{"compound": "SiH₃ on Si-precovered Mo(321) (5.4 Si/nm²)", "system": "1.11 nm² surface supercell", "method": "rev-vdW-DF2", "remark": "an adsorbed state may be short-lived", "shortest Si-Mo distance (adsorbate Si, surface Mo) [Å]": 2.51, "shortest H-Mo distance (adsorbate H, surface Mo) [Å]": 1.88, "longest Si-H bond length in the adsorbate [Å]": 1.67}
{"compound": "cyclo[CH(SiH3)CHCHCHCH] adsorbed on Mo/Si-terminated tetragonal MoSi2(110)", "method": "rev-vdW-DF2", "remark": "some starts fell apart, so it may be short-lived", "shortest Si-Mo distance (adsorbate Si, surface Mo) [Å]": 2.63, "shortest H-Mo distance (adsorbate H, surface Mo) [Å]": 1.77, "shortest C-Si distance (adsorbate C, surface Si) [Å]": 1.92, "shortest C-Mo distance (adsorbate C, surface Mo) [Å]": 2.32, "longest Si-H bond length in the adsorbate [Å]": 1.77, "intra-adsorbate Si–C bond length [Å]": 1.92}